Simulation summary

r2SCAN predicts that rhombohedral HfNb$_3$GaC$_3$ (R3m, No. 160) has a density of 8.88 g/cm³ and a states at Fermi level of 0.459 per eV per atom.
r2SCAN+rVV10 gives SrCaIBr3 (P21) a largest coupling of a longitudinal thickness vibration of 0.1 %, a largest longitudinal piezoelectric strain coefficient of 2.2 pC/N, a largest longitudinal piezoelectric stress coefficient of 0.07 C/m², a largest transverse coefficient e31,f of a clamped film of 0.09 C/m², a largest longitudinal piezoelectric voltage coefficient of 32.7 mV m/N and a largest harvesting figure e31,f²/ε of 0.1 GPa.
r2SCAN predicts that tetragonal GeS2 (I-42d) has an electronic permittivity by r2SCAN of 5.52.
r2SCAN, from the optical spectrum gives orthorhombic MoReB (Fmmm, No. 69) a plasma energy of the free electrons of 6.23 eV.
r2SCAN gives AlB2-type YB$_2$ a phonon-limited resistivity at 300 K along the best direction in r2SCAN of 14.10 μΩ cm, a ratio of the highest to the lowest resistivity by direction in r2SCAN of 1.11, a phonon-limited resistivity at 77 K by Ziman's formula in r2SCAN of 1.00 μΩ cm, a rise of the phonon-limited resistivity with temperature at 300 K of 0.48 % per K, a Drude lifetime of the electrons at 300 K in r2SCAN of 12.4 fs and a plasma energy in r2SCAN of 5.21 eV.
r2SCAN, of the electrons alone gives orthorhombic RbBa$_2$LuS$_4$ (Cmmm, No. 65) a birefringence of 0.060 and a refractive index of 2.123.
r2SCAN gives LaCoC2 (Cc) a net magnetic moment of 0.00 μB/atom.
optB86b-vdW gives orthorhombic InGaBr$_2$ (Pmma, No. 51) a net magnetic moment of 0.00 μB/atom.